A substitutional scandium impurity at the zirconium site (ScZr) (site 2 of 2) in monoclinic MoZr3C4 (C2/m, #12) (16.7% Sc-doped) was studied in SCAN, where its density of states within about 0.4 eV of the Fermi energy equals 0.271 states/eV per atom.
Within DFT-LDA, cubic GaMg2Li (Fm-3m, #225) is found to have a density of states within about 0.4 eV of the Fermi energy of 0.271 states/eV per atom.
rhombohedral Ni3FeAg2O8 (R-3m, #166) was studied in DFT (PBE) (remark: doubtful), where its density of states within about 0.4 eV of the Fermi energy equals 0.522 states/eV per atom and its highest spin moment of any atom equals 1.703 μ_B.
Within optB88-vdW, a neutral selenium-site vacancy (VSe) (next to 3 Ti) in hexagonal MoTiSe4 (P-6m2, #187) (periodic cell with 24 atoms) is found to have a density of states within about 0.4 eV of the Fermi energy of 0.304 states/eV per atom.
Within DFT (PBE), a substitutional bismuth impurity at the tellurium site (BiTe) (site 4 of 5) in trigonal Zr3STe5 (P3m1, #156) (on 1 of 20 sublattice sites) is found to have a density of states within about 0.4 eV of the Fermi energy of 0.358 states/eV per atom.
A substitutional hafnium dopant (HfTi) in alpha-Ti (P63/mmc, #194) (doped at 1 in 36, biaxially strained by +1.6% in the (0001) plane) was studied in WC, where its density of states within about 0.4 eV of the Fermi energy equals 1.207 states/eV per atom.
Within r2SCAN meta-GGA, cubic Y4Ge3 (I-43d, #220) is found to have a density of states within about 0.4 eV of the Fermi energy of 0.397 states/eV per atom.
WC-type MoP was studied in WC, where its density of states within about 0.4 eV of the Fermi energy equals 0.397 states/eV per atom.
Within r2SCAN meta-GGA, a substitutional cadmium impurity at the aluminum site (CdAl) (next to 6 Ni) in trigonal Al6CuNi2Pt (P3m1, #156) (on 1 of 18 sublattice sites) is found to have a density of states within about 0.4 eV of the Fermi energy of 0.240 states/eV per atom.
A substitutional iron impurity at the cobalt site (FeCo) in hexagonal CoTe (P63/mmc, #194) (25% Fe-doped) was studied in AM05 (remark: doubtful: the average over energy may be far from the value at the Fermi level itself, and can even change the other way), where its density of states within about 0.4 eV of the Fermi energy equals 0.909 states/eV per atom.
Within DFT-LDA, a NiAs-type CrTe(11-20) slab (slab thickness = 4.0 Å) is found to have a density of states within about 0.4 eV of the Fermi energy of 0.909 states/eV per atom, a spin polarization P close to the Fermi level of 8.51 % and a highest spin moment of any atom of 3.003 μ_B.
Within DFT (PBEsol), a 2D sheet of TiZrSe4 (+0.5% in-plane biaxial strain) (remark: doubtful) is found to have a density of states within about 0.4 eV of the Fermi energy of 0.202 states/eV per atom.
Within WC, orthorhombic Al4Cu2NiPt (Pmm2, #25) is found to have a density of states within about 0.4 eV of the Fermi energy of 0.257 states/eV per atom.
Within DFT (PBEsol), rhombohedral Hf3SrO6 (R3m, #160) is found to have a density of states within about 0.4 eV of the Fermi energy of 0.379 states/eV per atom.
Within r2SCAN meta-GGA, monoclinic IrSe2 (C2/m, #12) is found to have a density of states within about 0.4 eV of the Fermi energy of 0.267 states/eV per atom.
A substitutional gallium impurity at the germanium site (GaGe) (site 3 of 6) in rhombohedral SnGe6Si3 (R3m, #160) (on 1 of 18 sublattice sites) was studied in GFN1-xTB (tight binding), where its density of states within about 0.4 eV of the Fermi energy equals 0.146 states/eV per atom.
Within r²SCAN+D3(BJ)-ATM, a neutral gallium-site vacancy (VGa) (next to 4 As) in rhombohedral Ga2AsSb (R3m, #160) (periodic cell with 32 atoms) is found to have a density of states within about 0.4 eV of the Fermi energy of 0.233 states/eV per atom.
orthorhombic VTa2Sc (Pmm2, #25) was studied in DFT (PBE), where its density of states within about 0.4 eV of the Fermi energy equals 1.258 states/eV per atom.
Within DFT (PBEsol), h-Al2Ti is found to have a density of states within about 0.4 eV of the Fermi energy of 0.487 states/eV per atom.
Within optB88-vdW, trigonal Al3Ga3N5P (P3m1, #156) is found to have a density of states within about 0.4 eV of the Fermi energy of 0.047 states/eV per atom.
A neutral niobium-on-tantalum antisite (NbTa) in monoclinic NbTa2HfC4 (C2/m, #12) (periodic cell with 32 atoms) was studied in DFT (PBEsol), where its density of states within about 0.4 eV of the Fermi energy equals 0.303 states/eV per atom.
A substitutional strontium impurity at the yttrium site (SrY) in hexagonal Ni5Y (P6/mmm, #191) (on 1 of 6 sublattice sites) was studied in DFT (PBE), where its density of states within about 0.4 eV of the Fermi energy equals 1.151 states/eV per atom, its spin polarization P close to the Fermi level equals -34.35 %, its total spin moment per cell equals 9.489 μ_B and its highest spin moment of any atom equals 0.402 μ_B.
Within r2SCAN meta-GGA, a substitutional iridium impurity at the rhodium site (IrRh) in tetragonal RhLi4H4 (I4/m, #87) (on 1 of 4 sublattice sites) is found to have a density of states within about 0.4 eV of the Fermi energy of 0.126 states/eV per atom.
A neutral vanadium-site vacancy (v_V) in VO2(R) (periodic cell with 24 atoms) was studied in r2SCAN meta-GGA (remark: doubtful), where its density of states within about 0.4 eV of the Fermi energy equals 0.399 states/eV per atom.
Within DFT (PBE), monoclinic Al3GaTiZr3 (Pm, #6) is found to have a density of states within about 0.4 eV of the Fermi energy of 0.752 states/eV per atom and an alloy formation enthalpy from the Pmmm parent compounds Ti4GaAl3 and Zr4GaAl3 of 17.53 meV per atom.
Within r2SCAN meta-GGA, a neutral tungsten-site vacancy (VW) (next to 6 Mo and 2 W) in orthorhombic Mo5W3 (Pmmm, #47) (periodic cell with 32 atoms) is found to have a density of states within about 0.4 eV of the Fermi energy of 0.546 states/eV per atom.
A neutral germanium-on-carbon antisite (GeC) (site 1 of 2) in rhombohedral Si2CGe (R3m, #160) (periodic cell with 32 atoms) was studied in DFT-LDA, where its density of states within about 0.4 eV of the Fermi energy equals 0.206 states/eV per atom.
Within PBEsol+D3(BJ)-ATM+SOC, a neutral molybdenum-site vacancy (VMo) in trigonal NbMoS2Se2 (P3m1, #156) (periodic cell with 24 atoms) is found to have a density of states within about 0.4 eV of the Fermi energy of 0.578 states/eV per atom.
Within DFT (PBEsol), Hf2Ti3N5 (Immm) is found to have a density of states within about 0.4 eV of the Fermi energy of 0.382 states/eV per atom.
Within PBE+D3(BJ), Bi substituting for Sn in TiSnS2Te2 (P3m1) (1 in 4) is found to have a density of states within about 0.4 eV of the Fermi energy of 0.485 states/eV per atom.
A neutral tin-site vacancy (VSn) (site 1 of 2) in rhombohedral Sn2GeSi5 (R3m, #160) (periodic cell with 32 atoms) was studied in WC, where its density of states within about 0.4 eV of the Fermi energy equals 0.131 states/eV per atom.
Within rev-vdW-DF2, monoclinic ReMoS3Se (Pm, #6) is found to have a density of states within about 0.4 eV of the Fermi energy of 0.422 states/eV per atom.